Calculated properties

According to vdW-DF2, ordered Sn₀.₇₅Si₀.₂₅O₂ in C2 has a mixing enthalpy with respect to I4̄ SnO₂ and I4̄ SiO₂ of 13.24 meV atom⁻¹.